Simulation summary

Compound	Space group	System	Functional	Result
SnSe<sub>2</sub>	-	two-dimensional crystal	r²SCAN	ionization potential (IP) 6.36 eV
PbVCSn	P3m1	-	GGA-PBEsol	electronic DOS in a window of about ±0.2 eV centered on the Fermi energy 0.783 states/eV per atom; average Fermi velocity 2.503 10⁵ m/s; largest on-site spin moment 1.369 μ_B